gas-phase reaction Hf(CH3O)3Cp + Si(OH)(CH3)(OSiH3)2 → Hf(OSi(CH3)(OSiH3)2)(CH3O)2Cp + CH3OH, second reactant: a molecular model of a silanol beside a methyl; surface modeled: a low-k organosilicate by ωB97M-V//ωB97X-D3(BJ) (remark: not checked against measurements) => reaction enthalpy ΔHr (298 K) -39.2 kJ/mol, molar Gibbs energy change on reaction at 100 °C and a pressure of 1 bar -16.4 kJ/mol, molar Gibbs energy change on reaction at 200 °C and a pressure of 1 bar -10.6 kJ/mol, molar Gibbs energy change on reaction at 300 °C and a pressure of 1 bar -4.8 kJ/mol, molar Gibbs energy change on reaction at 400 °C and a pressure of 1 bar 1.0 kJ/mol
elementary step *Al(CH3)3 + *MoOCl3 → *Al(CH3)3Cl + *MoOCl2 on the Mo(110) surface by RPBE//rev-vdW-DF2 (remark: this method puts whole depositions too far uphill; a pose with a barely broken bond is lower) => surface reaction energy ΔE, each adsorbate in its own cell 0.14 eV